Calculated properties

At the r²SCAN+rVV10 level, the reaction MoO2Cl2 → MoO2Cl* + Cl* at a full inhibitor layer of ethanol (bound by EtOH → C2H5O* + ½ H2; 5.7 per nm²), less one molecule per cell, on Ru(0001) (clean surface) (1.57 nm² supercell) (remark: not checked against measurements; the inhibitors move aside, over an unknown barrier; the top may be a constrained point on the way into the layer) shows a transition-state energy (relative to the separated reactants) of -0.48 eV.

At the PBE0-D3(BJ)//ωB97X-D3(BJ) level, gas-phase negative ion formation via e⁻ + Co(O)H2 → Co(O)H + H⁻ (remark: not checked against measurements; the double hybrid and the other functionals disagree; a species has a lower, rearranged form; the neutral has a lower form) shows a thermochemical threshold energy at 0 K of 0.66 eV.

According to HSE06-D3(BJ)//r²SCAN+rVV10, CF3COOH adsorbed on amorphous SiO2 surface with an OH density of 4.1 nm⁻² (1.45 nm² supercell) (remark: not checked against measurements; one patch of a glass that a learned potential made; the slab has a lower form) has a molecular adsorption energy (negative if bound) of -0.98 eV.

According to r2SCAN meta-GGA, hydrogen interstitial in melt-quenched amorphous InGaZnO4 (3 K/ps) (q = -1, H–Ga = 1.59 Å, H–Zn = 1.76 Å, nearest O at 2.46 Å from H) (remark: a learned potential made the glass; this method's wavenumbers just missed their lab check) has a highest harmonic wavenumber of H of 1858 cm-1 and a Bader charge of H of -0.43 e.